Simulation summary

| Compound | Space group | Case | Functional | Remark | Result |
|---|---|---|---|---|---|
| reaction [Pb(C3H3O4)(H2O)3]⁺(aq) ⇌ [Pb(C3H2O4)(H2O)3](aq) + H⁺(aq) | - | ligand, in any protonation state: malonate | PBE0-D3(BJ)/SMD//B3LYP-D4 with 12 explicit outer waters | the same calculation in ωB97M-V/SMD missed its lab check; the method's mean absolute error on like measurements is 2.2 log units | pKa at 25 °C -1.9 |
| lithium- and phosphorus-codoped wurtzite AlN, with 12.5% and 12.5% of cation sites occupied, respectively | - | zero stress, single Al36Li6P6N48 SQS, homogeneous polarization switching via the nonpolar h-BN-like phase | DFT-LDA | not checked against measurements | switching barrier 112.5 meV per formula unit; energy of the reversed state relative to the start, with the dopants left in place -52.5 meV per formula unit; spontaneous polarization (half the charge switched along c) 131.6 μC/cm² |
| SiH2I2 on N(CH3)2-covered, Si-terminated Mo3Si(110) (N(CH3)2 coverage 3.7 nm⁻²) | - | 1.35 nm² of surface per periodic cell | rev-vdW-DF2 | the layer rearranges into a higher form than its reference, and a lower one may exist; the search may have missed a lower arrangement of the layer | net Bader charge on the adsorbate -0.59 e; work function change on adsorption 0.63 eV; highest harmonic wavenumber of the adsorbate 1525 cm-1 |
| gas-phase protolysis Ti(N(CH3)2)2Cl2 + N2H4 → Ti(N(CH3)2)(NH2NH)Cl2 + HN(CH3)2 | - | - | CCSD(T)//ωB97X-D3(BJ) | the same calculation in ωB97M-V missed its lab check on transition metals' reaction enthalpies | reaction enthalpy at 298 K -20.1 kJ/mol |
| gas-phase addition Mo((CH3)3CN)2Cl2 + Si2H6 → Mo(SiH3NC(CH3)3)((CH3)3CN)(SiH3)Cl2 | - | - | r2SCAN-D4//ωB97X-D3(BJ) | not checked against measurements | activation enthalpy at 298 K (from separated reactants, singlet path) 101.4 kJ/mol |
| beta-Ga2O3 | C2/m, no. 12 | Zn substitutional on Ga next to a Li substitutional on Ga, lowest formation energy configuration for each q | HSE | the pair may not be bound; the supercell may bias an open shell's anisotropy; not checked against measurements | slope of the formation energy with tensile biaxial strain in the (001) plane (charge -2, Fermi level at the valence band top) -119 meV/%; slope of the formation energy with tensile strain under uniaxial stress along [100] (charge -2, Fermi level at the valence band top) -32 meV/% |
| zinc-blende GaAs | F-43m | Mn on Ga's site, charge -1, spin 5/2, about Td symmetry, nucleus: Ga with 4 As at 2.44 to 2.46 Å, 8.03 Å from the atom with the most spin, mean of 12 alike | DD-PBE0 on HSE06 geometries | - | net spin on the atom (in its Voronoi cell) 0.002 electrons |
| amorphous InGaZnO4 of low density (5.24 g/cm³) | - | In atom (bonded to 4 O; 3.73 Å from the defect) at an O vacancy with one H 4.2 Å away (charge -1; as H on metal; the missing O was bonded to 2 In and 1 Zn; the metals nearest to the vacant site are In at 1.6 Å, In at 1.8 Å, Zn at 2.2 Å, Zn at 2.6 Å and In at 3.4 Å) | r²SCAN | not checked against measurements; a learned potential made the glass; metals trap two of the electrons, and in HSE06 such forms are almost never as stable as charge +1; without the cell's charged background, about 0.2 eV higher per unit of positive charge; with the core hole its sign may differ | initial-state In 1s binding-energy shift (relative to its element's mean in the defect-free film) 0.30 eV; initial-state In 1s binding-energy shift (relative to the same atom without the defect) 0.13 eV |
| reaction Co(iPr-amd)2(g) + 2 SiH3CH3(g) → CoSi2(s) + 2 HiPr-amd(g) + C2H4(g) + 3 H2(g) | - | HiPr-amd: N,N'-diisopropylacetamidine, iPr-amd: N,N'-diisopropylacetamidinate | ωB97M-V with measured sublimation enthalpies and rev-vdW-DF2's formation energy of the solid | this method missed its lab check | reaction enthalpy at 298 K -1.13 eV |
| bare monoclinic ZrO2 (-111) slab | - | band of the Hf-Cl stretch of Cl bonded to Hf (one mode per cell) at the reacting site after the step HfCl4 → HfCl3* + Cl*, cell covering 1.3 square nanometres | r2SCAN+rVV10 | the product may have lower forms | mean length of the stretching bonds 2.319 Å; Cartesian force constant between the bond's two atoms (along the bond) 15.6 eV/Å² |
| dissociation of adsorbed H2O to adsorbed OH and H on Ru(0001) with 2.5 preadsorbed acetylacetonate ligands per nm² | - | 1.59 nm² cell, acac: acetylacetonate | rev-vdW-DF2 | this method missed its lab check on clean surfaces' barriers; the clean surface's cell may differ in width | energy of the transition state less that on the clean surface, both relative to the gas -0.24 eV |
| amorphous Ga-Zn oxide (Ga:Zn = 5:1) | - | O atom (bonded to 3 Ga and 1 Zn; to 2 Ga and 1 Zn without the defect; 3.58 Å from the defect) at interstitial H (charge -1; as a hydroxyl; nearest metals Ga at 2.5 Å, Zn at 2.5 Å, Ga at 2.6 Å, Ga at 2.7 Å and Ga at 2.9 Å) | LAK on r2SCAN geometries | such values missed their lab check; a learned potential made the glass; metals trap two of the electrons | quadrupole coupling C_Q of ¹⁷O 2.67 MHz |
| breaking of the Si-H bond of SiH3-H by OH⁻ ions accompanied by N(CH3)4⁺ in aqueous solution | - | 3 additional explicit water molecules, 1 M preassociated etchant, associative pathway | ωB97M-V/SMD//B3LYP-D4 | this method missed its lab check; no saddle was found, so a constrained structure stands in for it | electronic energy of the second transition state relative to the separated reactants (Si-H breaks) 20.0 kJ/mol |
| 2H-WSe2 | P63/mmc | Mo on W's site next to interstitial H, 2H polytype, at the measured lattice, charge +1, atom: Mo with 6 Se at 2.52 to 2.53 Å, part of the defect | r2SCAN ΔSCF | such values missed their lab check, which had only other elements | core-level Mo 3d binding-energy shift (relative to Mo on W's site at charge 0) 0.35 eV; initial-state part of the Mo 3d shift (relative to Mo on W's site at charge 0) 0.35 eV; final-state (screening) part of the Mo 3d shift (relative to Mo on W's site at charge 0) 0.00 eV |
| amorphous In2O3 | - | O atom (bonded to 3 In; 2.96 Å from the defect) at two interstitial H from a split H2 (charge 0; as one H on metal and a hydroxyl; the metals nearest to either H are In at 1.9 Å, In at 2.1 Å, In at 2.6 Å, In at 2.6 Å and In at 3.1 Å) | r²SCAN | not checked against measurements; a learned potential made the glass; includes a lasting rearrangement of the glass; with the core hole its sign may differ | initial-state O 1s binding-energy shift (relative to its element's mean in the defect-free film) -0.07 eV; initial-state O 1s binding-energy shift (relative to the same atom without the defect) -0.18 eV |
| F/Mo(110) at a coverage of 21.5 atoms/nm² | - | recoil ejection of F from the surface, outermost F coordinated to 1 Mo of the surface, kicked straight out along the normal, lateral cell area 0.84 nm², 0 K | r2SCAN+rVV10 on r2SCAN geometries | the same calculation in r2SCAN missed its lab check on differences between elements' cohesive energies | frozen-atom removal energy (to take neutral F far away with every atom frozen) 5.30 eV |
| perovskite-type SrHfO3 with 2 Gd and 1 vacancy, both on the Sr sublattice, per 8 formula units | - | cell relaxed to zero stress, most favorable configuration found, in space group Pm | DD-PBE0 on r2SCAN+rVV10 geometries | not checked against measurements; 4f levels left out | computed band gap 6.45 eV |
| vitreous GeSe | - | reaction Ge-Ge + H2 → Ge-H + H-Ge of one molecule with one Ge-Ge bond, lowest-lying among such bonds considered | r2SCAN on r2SCAN+rVV10 geometries | barely checked against measurements; a learned potential made the glass; probably about 0.2 eV too low, to judge by coupled cluster on molecules | transition-state energy (relative to the free gas and the empty glass) 0.96 eV |
| ZrN(100) + 14.3 Br/nm² (adsorbed on the bare surface) | - | simulation cell with a 0.84 nm² cross-section parallel to the surface | RPBE//r2SCAN+rVV10 | a rebuilt layer, which a real surface needn't reach; its electronic state is in doubt | work function 5.08 eV; change in work function from the unmodified surface 2.95 eV |
| amorphous Ga-Zn oxide (Ga:Zn = 1:1) | - | O atom (bonded to 1 Ga and 3 Zn at 1.84 to 2.10 Å), defect-free, quenched sample 6 | LAK on r2SCAN geometries | such values missed their lab check; a learned potential made the glass | quadrupole coupling C_Q of ¹⁷O -1.34 MHz |
| clean W(110) surface | - | adsorbed product of the step TiCl2* → TiCl* + Cl* (earlier: TiCl4 dissociates at its bond to Cl, then the fragment gives Cl to the face), surface coverage 0.88 nm⁻² | r2SCAN on r2SCAN+rVV10 geometries | the product may have lower forms | work function with the adsorbate 4.08 eV |
| amorphous In-Ga oxide (In:Ga = 1:2) | - | In atom (bonded to 6 O; to 5 O without the defect; 2.66 Å from the defect) at interstitial H (charge +1; as a hydroxyl; nearest metals In at 2.5 Å, In at 2.5 Å, In at 2.7 Å, Ga at 2.7 Å and Ga at 2.7 Å) | r²SCAN | such values missed their lab check, which had only other elements; a learned potential made the glass | quadrupole coupling C_Q of ¹¹⁵In 302 MHz; field-gradient asymmetry η 0.56 |
| the reaction CHCHCHCHC* → CCHCHCHC* + H* on Pt(111) | - | - | harmonic transition-state theory on RPBE//rev-vdW-DF2 | - | log10 of the forward rate constant in s⁻¹ (200 °C) 8.7; log10 of the forward rate constant in s⁻¹ (300 °C) 9.6; log10 of the forward rate constant in s⁻¹ (400 °C) 10.2; log10 of the backward rate constant in s⁻¹ (300 °C, per site at unit coverages) 4.0 |
| hexagonal TaN | P-6m2, no. 187 | Be diffusion via vacancies, Ta-site species + V_Ta pair, chemical-potential range cut off by elemental precipitation or spontaneous vacancies, stability against other compounds not imposed | r²SCAN | this method missed its lab check; a structure wasn't relaxed in its final electronic state; diffusion in real samples may be far faster | activation energy of diffusion with equilibrium vacancies (Ta-rich) 5.25 eV; activation energy of diffusion with equilibrium vacancies (N-rich) 2.60 eV |